According to r²SCAN+rVV10, Ba2LiNaBr6 (space group P21/c) has a field gradient Vzz (Na) of 0.47 ×10²¹ V/m², a field gradient's asymmetry (Na) of 0.62, a quadrupole coupling size (Na) of 1.19 MHz, a highest NQR line (Na) of 0.635 MHz, a field gradient Vzz (Li) of -0.062 ×10²¹ V/m² and a field gradient's asymmetry (Li) of 0.89.
At the DFT-r2SCAN level, Ga4IrRhSr2 (space group Amm2) shows a field gradient Vzz (Rh) of 6.78 ×10²¹ V/m² and a field gradient's asymmetry (Rh) of 0.03.
At the DFT-r2SCAN level, Pt2Ni5Sb (space group Fmmm) shows a field gradient Vzz (Sb) of 6.60 ×10²¹ V/m², a field gradient's asymmetry (Sb) of 0.27, a quadrupole coupling size (Sb) of 86.6 MHz and a highest NQR line (Sb) of 25.6 MHz.
According to r²SCAN+rVV10, UTl2KCl8 (space group P2/m) has a field gradient Vzz (K) of -2.29 ×10²¹ V/m², a field gradient's asymmetry (K) of 0.21, a quadrupole coupling size (K) of 3.33 MHz, a highest NQR line (K) of 1.68 MHz, a field gradient Vzz (Tl) of 22.2 ×10²¹ V/m² and a field gradient's asymmetry (Tl) of 0.50.
According to r²SCAN+U, NiGeF6 (space group P-31c) has a field gradient Vzz (Ni) of 0.126 ×10²¹ V/m², a field gradient's asymmetry (Ni) of 0.00, a quadrupole coupling size (Ni) of 0.495 MHz, a highest NQR line (Ni) of 0.247 MHz, a field gradient Vzz (Ge) of -0.57 ×10²¹ V/m² and a field gradient's asymmetry (Ge) of 0.00.
At the DFT-r2SCAN level, Ag6YO8Cl (space group Fm-3m) shows a field gradient Vzz (Ag) of 4.08 ×10²¹ V/m², a field gradient's asymmetry (Ag) of 0.87, a field gradient Vzz (Y) of 0.00 ×10²¹ V/m², a field gradient Vzz (Cl) of 0.00 ×10²¹ V/m², a field gradient Vzz (O) of -12.0 ×10²¹ V/m² and a field gradient's asymmetry (O) of 0.00.
According to r²SCAN+U, Al4V2O9 (space group P-3c1) has a field gradient Vzz (V) of 9.33 ×10²¹ V/m², a field gradient's asymmetry (V) of 0.01, a quadrupole coupling size (V) of 11.7 MHz and a highest NQR line (V) of 2.51 MHz.
According to DFT-r2SCAN, Mn3CuAl4 (space group P4/mmm) has a field gradient Vzz (Cu) of 0.94 ×10²¹ V/m², a field gradient's asymmetry (Cu) of 0.00, a quadrupole coupling size (Cu) of 4.99 MHz and a highest NQR line (Cu) of 2.49 MHz.
At the DFT-r2SCAN level, Pd2BaO3 (space group I41/amd) shows a field gradient Vzz (Ba) of -10.5 ×10²¹ V/m², a field gradient's asymmetry (Ba) of 0.00, a quadrupole coupling size (Ba) of 60.1 MHz and a highest NQR line (Ba) of 30.0 MHz.
According to DFT-r2SCAN, tetragonal copper manganese arsenide has a field gradient Vzz (Mn) of -1.10 ×10²¹ V/m², a field gradient's asymmetry (Mn) of 0.00, a quadrupole coupling size (Mn) of 8.79 MHz, a highest NQR line (Mn) of 2.64 MHz, a field gradient Vzz (Cu) of -0.59 ×10²¹ V/m² and a field gradient's asymmetry (Cu) of 0.00.
At the DFT-r2SCAN level, MnCoKS3 (space group P21/m) shows a field gradient Vzz (K) of -1.62 ×10²¹ V/m², a field gradient's asymmetry (K) of 0.79, a quadrupole coupling size (K) of 2.36 MHz, a highest NQR line (K) of 1.30 MHz, a field gradient Vzz (Co) of 4.50 ×10²¹ V/m² and a field gradient's asymmetry (Co) of 0.69.
At the DFT-r2SCAN level, CaSeF6 (space group R-3) shows a field gradient Vzz (F) of 13.7 ×10²¹ V/m² and a field gradient's asymmetry (F) of 0.08.
According to DFT-r2SCAN, SnAlGa2 (space group R-3m) has a field gradient Vzz (Ga) of -7.46 ×10²¹ V/m², a field gradient's asymmetry (Ga) of 0.00, a quadrupole coupling size (Ga) of 30.9 MHz, a highest NQR line (Ga) of 15.4 MHz, a field gradient Vzz (Al) of -1.07 ×10²¹ V/m² and a field gradient's asymmetry (Al) of 0.00.
At the r²SCAN+rVV10 level, TaOBr2 (space group C2/m) shows a field gradient Vzz (Ta) of -61.8 ×10²¹ V/m², a field gradient's asymmetry (Ta) of 0.19, a quadrupole coupling size (Ta) of 4737 MHz, a highest NQR line (Ta) of 1011 MHz, a field gradient Vzz (O) of -1.67 ×10²¹ V/m² and a field gradient's asymmetry (O) of 0.10.
According to DFT-r2SCAN, Mo4Nd2LiRbO16 (space group C2/c) has a field gradient Vzz (Rb) of -6.03 ×10²¹ V/m², a field gradient's asymmetry (Rb) of 0.64, a quadrupole coupling size (Rb) of 19.5 MHz, a highest NQR line (Rb) of 10.4 MHz, a field gradient Vzz (Li) of 0.154 ×10²¹ V/m² and a field gradient's asymmetry (Li) of 0.41.
According to DFT-r2SCAN, Zn2Ba2As2O (space group C2/m) has a field gradient Vzz (Ba) of -3.87 ×10²¹ V/m², a field gradient's asymmetry (Ba) of 0.71, a quadrupole coupling size (Ba) of 22.1 MHz, a highest NQR line (Ba) of 11.9 MHz, a field gradient Vzz (Zn) of -2.68 ×10²¹ V/m² and a field gradient's asymmetry (Zn) of 0.80.
At the DFT-r2SCAN level, VEu3O6 (space group Cmc21) shows a field gradient Vzz (V) of -3.76 ×10²¹ V/m², a field gradient's asymmetry (V) of 0.05, a quadrupole coupling size (V) of 4.73 MHz and a highest NQR line (V) of 1.01 MHz.
According to DFT-r2SCAN, Ca2RuN2 (space group C2/m) has a field gradient Vzz (Ru) of -14.9 ×10²¹ V/m², a field gradient's asymmetry (Ru) of 0.36, a quadrupole coupling size (Ru) of 166 MHz and a highest NQR line (Ru) of 48.6 MHz.
According to r²SCAN+rVV10, C20H20N10NiO2S4 (space group P-1) has a field gradient Vzz (Ni) of -15.7 ×10²¹ V/m², a field gradient's asymmetry (Ni) of 0.33, a quadrupole coupling size (Ni) of 61.3 MHz, a highest NQR line (Ni) of 31.2 MHz, a field gradient Vzz (O) of -13.9 ×10²¹ V/m² and a field gradient's asymmetry (O) of 0.27.
At the r²SCAN+rVV10 level, TaCu3Te3S (space group R3m) shows a field gradient Vzz (Cu) of -1.75 ×10²¹ V/m², a field gradient's asymmetry (Cu) of 0.10, a quadrupole coupling size (Cu) of 9.31 MHz, a highest NQR line (Cu) of 4.66 MHz, a field gradient Vzz (Ta) of -6.05 ×10²¹ V/m² and a field gradient's asymmetry (Ta) of 0.00.
According to DFT-r2SCAN, Bi3SnTi12 (space group Pmmm) has a field gradient Vzz (Sn) of -1.30 ×10²¹ V/m² and a field gradient's asymmetry (Sn) of 0.13.
At the DFT-r2SCAN level, Nb2TiC2 (space group C2/c) shows a field gradient Vzz (Ti) of -2.91 ×10²¹ V/m², a field gradient's asymmetry (Ti) of 0.73, a quadrupole coupling size (Ti) of 17.4 MHz, a highest NQR line (Ti) of 3.51 MHz, a field gradient Vzz (C) of -0.28 ×10²¹ V/m² and a field gradient's asymmetry (C) of 0.37.
At the DFT-r2SCAN level, ScCuP2 (space group Fmm2) shows a field gradient Vzz (Sc) of 1.77 ×10²¹ V/m², a field gradient's asymmetry (Sc) of 0.09, a quadrupole coupling size (Sc) of 9.42 MHz, a highest NQR line (Sc) of 2.02 MHz, a field gradient Vzz (Cu) of 0.93 ×10²¹ V/m² and a field gradient's asymmetry (Cu) of 0.07.
At the r²SCAN+rVV10 level, CuFrO (space group Cmcm) shows a field gradient Vzz (O) of -6.29 ×10²¹ V/m², a field gradient's asymmetry (O) of 0.26, a quadrupole coupling size (O) of 3.89 MHz and a highest NQR line (O) of 1.15 MHz.
According to DFT-r2SCAN, AgPtLa2Ge4 (space group Amm2) has a field gradient Vzz (Ag) of -3.74 ×10²¹ V/m² and a field gradient's asymmetry (Ag) of 0.33.
At the DFT-r2SCAN level, Cd2CaAs2 (space group P-3m1) shows a field gradient Vzz (Ca) of 0.40 ×10²¹ V/m², a field gradient's asymmetry (Ca) of 0.00, a quadrupole coupling size (Ca) of 0.391 MHz, a highest NQR line (Ca) of 0.084 MHz, a field gradient Vzz (Cd) of 2.13 ×10²¹ V/m² and a field gradient's asymmetry (Cd) of 0.00.
At the r²SCAN+U level, SnNiZnF6 (space group P312) shows a field gradient Vzz (Zn) of 1.09 ×10²¹ V/m², a field gradient's asymmetry (Zn) of 0.00, a quadrupole coupling size (Zn) of 3.21 MHz, a highest NQR line (Zn) of 0.962 MHz, a field gradient Vzz (Ni) of 0.169 ×10²¹ V/m² and a field gradient's asymmetry (Ni) of 0.01.
At the DFT-r2SCAN level, MgCa3Sr2 (space group Cmmm) shows a field gradient Vzz (Mg) of -0.48 ×10²¹ V/m², a field gradient's asymmetry (Mg) of 0.07, a quadrupole coupling size (Mg) of 2.30 MHz and a highest NQR line (Mg) of 0.690 MHz.
At the r²SCAN+U level, SnCu2AgF8 (space group C2/m) shows a field gradient Vzz (Ag) of -9.38 ×10²¹ V/m², a field gradient's asymmetry (Ag) of 0.60, a field gradient Vzz (Cu) of 10.1 ×10²¹ V/m², a field gradient's asymmetry (Cu) of 0.25, a quadrupole coupling size (Cu) of 53.6 MHz and a highest NQR line (Cu) of 27.1 MHz.
At the DFT-r2SCAN level, Ga12FeTb4 (space group Im-3m) shows a field gradient Vzz (Fe) of 0.00 ×10²¹ V/m².
According to DFT-r2SCAN, Ba6Sn2P (space group P21/c) has a field gradient Vzz (Sn) of 4.01 ×10²¹ V/m², a field gradient's asymmetry (Sn) of 1, a field gradient Vzz (P) of -1.08 ×10²¹ V/m² and a field gradient's asymmetry (P) of 0.70.
At the r²SCAN+U level, VFeF6 (space group R-3) shows a field gradient Vzz (Fe) of -0.71 ×10²¹ V/m², a field gradient's asymmetry (Fe) of 0.01, a field gradient Vzz (V) of 7.95 ×10²¹ V/m², a field gradient's asymmetry (V) of 0.00, a quadrupole coupling size (V) of 9.99 MHz and a highest NQR line (V) of 2.14 MHz.